Simulation summary

rhombohedral Mg3Ga2Se6 (magnesium gallium selenide) (R3) was studied in r2SCAN+rVV10, where its κ_L along a at 300 K (BTE, r2SCAN) equals 4.14 W/(m·K), its b-axis κ_l at T = 300 K obtained by solving the BTE with the r²SCAN functional equals 4.14 W/(m·K), its κ_L,c(300 K) from DFT (r2SCAN) + phonon BTE equals 4.47 W/(m·K), its mean free path above which phonons carry half of the heat at 300 K (Boltzmann transport, r²SCAN) equals 81.6 nm, its direction-averaged phonon thermal conductivity of the isotopically pure crystal at 300 K from the Boltzmann transport equation with r2SCAN equals 4.32 W/(m·K) and its fractional four-phonon contribution to the inverse lifetime of heat-carrying phonons at 300 K from Boltzmann transport theory at the r2SCAN level equals 8.0 %.
orthorhombic PbPd3O6 (lead palladium oxide) (Cmmm) was studied in r²SCAN, where its mass density equals 8.42 g cm⁻³, its formation energy with respect to competing phases equals 24 meV per atom, its cohesive energy of the solid equals 3.89 eV per atom and its density of states at the Fermi level equals 0.59 per eV per atom.